Calculated properties

When the barium gallium antimonide Ba3GaSb3 [Pnma] is calculated with r²SCAN+rVV10, the elastic stiffness C44 is 14.2 GPa, the elastic stiffness C55 is 16.1 GPa and the elastic stiffness C66 is 13.4 GPa.
When intermetallic Mg2HfNi9 [R-3m] is calculated with r2SCAN meta-GGA, the shortest Ni–Ni bond length is 2.34 Å, the minimum hafnium–nickel bond distance d_min is 2.73 Å and the minimum magnesium–nickel bond distance d_min is 2.74 Å.
When intermetallic CaY2Sc [P4/mmm] is calculated with r2SCAN meta-GGA, the EFG tensor eigenvalue V_zz for Ca is -1.00 ×10²¹ V/m², the Ca quadrupolar asymmetry parameter η_Q is 0.00, the unsigned quadrupole coupling constant (QCC) of Ca is 0.986 MHz, the Ca NQR frequency ν_NQR (highest line) is 0.211 MHz, the EFG tensor eigenvalue V_zz for Y is -0.35 ×10²¹ V/m² and the Y quadrupolar asymmetry parameter η_Q is 0.00.
When C8H4N4O2Pb [C2221] is calculated with HSE06 hybrid DFT, the computed smallest valence-to-conduction band separation at the same k-point is 4.62 eV, the computed E_g^SOC is 4.54 eV and the computed minimum direct band gap with spin-orbit coupling is 4.59 eV.
When CaPd5Sn [P4/mmm] is calculated with r2SCAN meta-GGA, the electronic density of states N(E_F) with SO coupling is 0.29 per eV per atom.
When TlAg2CrCl8 [P2/m] is calculated with r²SCAN+U+rVV10 shifted to the HSE06 gap, the refractive index in the long-wavelength limit is 2.23, the clamped-ion dielectric permittivity ε(∞) is 4.96, the n(589 nm) is 2.68, the long-wavelength birefringence is 0.318, the birefringence at 589 nm is 0.898 and the threshold energy for direct absorption of 1 per micrometer is 1.89 eV.
When intermetallic La3Pt2Ga4 [C2/m] is calculated with r2SCAN meta-GGA, the spectral width of the indefinite-permittivity range is 0.00 eV and the mean imaginary part of the interband dielectric function from 800 to 2500 nm is 39.
We ran r2SCAN meta-GGA on the palladium lead silicide Pd5PbSi [P4/mmm] and found that its ε′(633 nm) is -8.0 and its imaginary permittivity ε″ at 633 nm is 22.
When Ag2CdBr2Cl2 [Pmn21] is calculated with r²SCAN+rVV10, the electron effective mass m_e* along the c direction is 0.27 m₀, the effective mass of electrons along the crystallographic b axis is 0.36 m₀ and the electron effective mass along a is 0.43 m₀.
We ran r²SCAN+rVV10 shifted to the HSE06 gap on thallium triiodide [R-3m] and found that its computed offset of the absorption onset above the band gap is 0.56 eV, its threshold energy for direct absorption of 10 per micrometer is 1.97 eV, its direct absorption coefficient at 589 nm is 14 per μm and its ideal solar cell efficiency for a 0.5 μm thick absorber with direct absorption only is 15.9 %.
We ran r²SCAN+rVV10 on C18H14F2N2Si [P-1] and found that its mean Bader basin volume V_Bader of N is 12.9 Å³, its mean Bader basin volume V_Bader of H is 6.5 Å³, its mean Bader basin volume V_Bader of Si is 3.5 Å³, its mean Bader basin volume V_Bader of C is 11.7 Å³ and its mean Bader basin volume V_Bader of F is 16.3 Å³.
When the francium radium zinc fluoride Fr2RaZn3F12 [R-3m] is calculated with r2SCAN meta-GGA, the minimum zinc–fluorine bond distance d_min is 1.88 Å, the minimum radium–fluorine bond distance d_min is 2.74 Å and the minimum francium–fluorine bond distance d_min is 2.96 Å.